Computed values

cobalt monoaluminide in Pm$\bar{3}$m, cubic, randomly distributed O interstitials, c = 2.8/100 per lattice site, FM starting guess, static ions, averaged over current directions, 1/ρ = 1/ρ_↑ + 1/ρ_↓ by PBEsol + Kubo-Greenwood (remark: not checked against measurements; spin mixing could raise it; the interstitials may not be on their most stable site; another site could change it twofold or more) -> ρ$_{0}$ 98.4 uOhm cm, residual resistivity per unit defect concentration 35 μΩ cm per % of sites
Si-terminated CoSi$_{2}$(111)/Ti(0001) coincidence interface containing interstitial F, Γ = 1/0.86 atoms/nm², 7:12 interface supercell, twisted by 10.9°, Ti lattice strained -2.2% and -2.2% by DFT-r2SCAN (remark: not checked against measurements; an idealized interface, with no sites tried inside the Ti; the partner has distorted; it has slipped into the other material's first layer; the host has moments that may be an artifact; the interface was relaxed in a higher electronic state) -> segregation energy from its most stable form, which pushes one Co off its site into an interstice, in bulk CoSi2 (negative if bound) (most stable site) -3.35 eV
monoclinic hafnium(IV) oxide in P2$_{1}$/c, monoclinic, Al-on-Hf substitution neighboring a Sn-on-Hf substitution, charge 0, spin 1/2, about C1 symmetry, nucleus: O with 1 Al at 2.11 Å, 1 Hf at 2.28 Å and 1 Sn at 2.28 Å, with the most spin by DFT-HSE06 (remark: a lower, rearranged state exists) -> ¹⁷O Fermi contact term -49.1 MHz, axial component of the ¹⁷O hyperfine tensor, (A∥ − A$_{iso}$)/2 -129 MHz, ¹⁷O quadrupole coupling constant -14.2 MHz, quadrupolar asymmetry parameter η$_{Q}$ 0.20, Voronoi atomic spin population ρ 0.885 electrons, s contribution to the site's PAW-sphere spin magnetisation 0.013 electrons
bare C54-TiSi2(001), surface Ti atom (bonded to 7 Si, and to N of the adsorbate; 0.2 Å above the adsorbate-free surface's top heavy atom) beside reacted HfCp(NMe2)3 (split into C6H18HfN3 (on Si and Ti) and C5H5 (on Ti)), coverage 0.64 per nm² by r2SCAN+rVV10 (remark: the thin slab distorts; the surface is metastable, as it has a lower form; other products may be lower) -> minimum Ti–Si bond length 2.61 Å, length of the longest titanium–silicon bond 2.86 Å, Ti–N(ads) bond length 2.16 Å
the reaction Al(C2H5)3* + RuCl4* → Al(C2H5)3Cl* + RuCl3* on Al/Ru-terminated RuAl(110) by harmonic transition-state theory on r2SCAN+rVV10//rev-vdW-DF2 (remark: the same calculation in rev-vdW-DF2 missed its lab check on barriers; a bond is so stretched that an adsorbate may be little more than its pieces; close to its periodic image, so may depend on the cell's size; the path's real top is probably higher; only an estimate, as no saddle converged; the slab's lower magnetic state isn't used; further bonds break past the saddle) -> log10 k$_{b}$ (s⁻¹ per site, unit coverages) at 300 °C 6.0
disilicon dinitride oxide, struck N lattice atom, sinoite structure with c < b < a, coordination 3 Si, 200-atom supercell at 0 K, recoil ≈3° away from [100], 59° from the nearest bond vector, path missing the O atom 2.5 Å ahead by 1.1 Å, one trajectory with a 18.8 eV recoil by RPBE on r2SCAN geometries (remark: not checked against measurements) -> total formation energy of the relaxed residual defects 9.56 eV
monoclinic zirconium(IV) oxide, Fe-on-Zr substitution, total magnetization (μB): 5 for q = +1, 4 for q = 0 by DFT-r2SCAN (remark: the spin is unsure; the host also self-traps holes; from an extrapolated curve; such barriers missed their lab check, and real ones can be far lower) -> ΔE$_{b}$ for hole capture, q = 0 (classical, from potential energy curves along the configuration coordinate) 0.18 eV, Marcus-theory energy barrier to hole capture, initial charge 0 0.20 eV
B diffusion along the Σ19 (116)[1-10] symmetric tilt grain boundary in bcc W by RPBE (remark: the same calculation in r2SCAN missed its lab check) -> Arrhenius activation energy for diffusion along [1$\bar{1}$0], including any point-defect formation term 1.40 eV
OH-terminated α-cristobalite SiO$_{2}$(101) bearing 4.9 single Si–OH groups per square nanometer, C atom (in C6H20HfN3O3Zr; bonded to 3 H and N; one of 6 alike) of the adsorbed product of the step Hf-O-H* + Zr(NMe2)4 → Hf-O-Zr(NMe2)3* + HNMe2 (earlier: HfCl4 binds at O-H and loses Cl as HCl, then H2O replaces the grafted group's Cl with OH, releasing HCl (three times)), adsorbed at an areal density of 0.61/nm² by HSE06 ΔSCF on r2SCAN+rVV10 geometries (remark: not checked against measurements; the product may have lower forms) -> carbon 1s core-level binding-energy shift relative to gas-phase TDMAZ C bonded to 3 H and N, averaged over 8 atoms -0.13 eV
vacant O site near the junction of SiO$_{2}$ with the (111) surface of Si, within a-SiO$_{2}$, 0.6 Å beyond interface 1, first shell of 2 Si by DFT-HSE06 (remark: one site in one model; one charge is only metastable; this method missed its lab check) -> E(+2/+1) − E$_{V}$, with E$_{V}$ of Si -0.25 eV, separation of the Si conduction-band bottom from the +2/+1 charge-state transition level, E$_{CBM}$ − ε 1.37 eV, (+2/+1) charge transition level above the a-SiO$_{2}$ VBM 3.26 eV, separation between the amorphous SiO$_{2}$ conduction-band edge and the +2/+1 trap level, E$_{C}$ − E$_{t}$ 4.21 eV, E(+2/0) − E$_{V}$, with E$_{V}$ of Si -0.56 eV, separation of the Si conduction-band bottom from the +2/0 charge-state transition level, E$_{CBM}$ − ε 1.69 eV
ZrBr$_{4}$ on Al-terminated ZrAl$_{3}$(110) with the ZrAl₃-type (D0₂₃) structure by rev-vdW-DF2 (remark: this method missed its lab check on binding energies) -> adsorption Gibbs free energy ΔG$_{ads}$(T, p) at T = 200 °C and p = 10 Pa, harmonic approximation -1.12 eV, adsorption Gibbs free energy ΔG$_{ads}$(T, p) at T = 300 °C and p = 10 Pa, harmonic approximation -0.85 eV, adsorption Gibbs free energy ΔG$_{ads}$(T, p) at T = 400 °C and p = 10 Pa, harmonic approximation -0.57 eV
amorphous phase of HfSiO$_{4}$, reaction Hf-O + H2S → Hf-SH + H-O of one molecule with one Hf-O bond, at one Hf–O–Hf linkage of 107°, 1.97 Å breaking bond selected for a low-energy final state, target Hf bonded to 6 O, leaving O to 2 Hf by r2SCAN on r2SCAN+rVV10 geometries (remark: barely checked against measurements; a learned potential made the glass; other bonds change too; probably about 0.2 eV too low, to judge by coupled cluster on molecules; the search is unsure in glasses with a metal; includes the molecule's move from another atom, where it may react more easily; the attacked bond doesn't fully break) -> activation energy relative to the molecule's lowest-energy state next to the bond 0.91 eV
Si(100)-(2×1) surface with every surface dimer terminated by one Cl per atom, etch step (*Si)GeCl3 + *Si-Cl → *Si-*Si + GeCl4(g), where the two that stay were already bonded before the step (GeCl4 leaving, with a neighbour's Cl; once the site has reacted with 2 Cl2; Ge in place of the reacting Si atom), in-plane supercell area: 1.18 nm2 by rev-vdW-DF2//r2SCAN+rVV10 (remark: r2SCAN+rVV10 missed its lab check on barriers; includes the strain of a crowded layer) -> E$_{TS}$ − E$_{products}$(ads) 0.45 eV
Sr dissolved interstitially in a-Si:H with 10% H, +2 charge state, Fermi level at the middle of the gap, averaged over supercells using the most stable site in each by r2SCAN+rVV10 on r2SCAN geometries (remark: not checked against measurements; a learned potential made the glass; the glass settled further in some cells) -> insertion energy relative to bulk Sr -1.90 eV, solution energy (atomic Sr reference) -3.87 eV
amorphous In-Ga-Zn oxide (In:Ga:Zn = 3:2:1), In atom (neighbours O at 2.08, 2.14, 2.22 and 2.33 Å; H at 1.76 Å; nearest metal Ga at 2.88 Å; 1.76 Å from the defect) at interstitial H (charge -1; as H on metal; nearest metals In at 1.8 Å, In at 2.2 Å, Ga at 3.0 Å, Zn at 3.6 Å and In at 3.7 Å) by HSE06 ΔSCF on r2SCAN geometries (remark: not checked against measurements; a learned potential made the glass; usually not the lowest form at this charge; includes a lasting rearrangement of the glass; without the cell's charged background, about 0.2 eV higher per unit of positive charge) -> In 3d core-level binding energy shift relative to the In average in the defect-free film 0.37 eV
wurtzite ZnO in P63mc, Te on O's site, charge +1, spin 1/2, about C1 symmetry, nucleus: Zn with 3 O at 1.94 to 1.95 Å and 1 Te at 2.64 Å, 2.64 Å from the atom with the most spin by r2SCAN on HSE06 geometries -> ⁶⁷Zn electric quadrupole coupling e²qQ/h 35.5 MHz, Voronoi atomic spin population ρ 0.058 electrons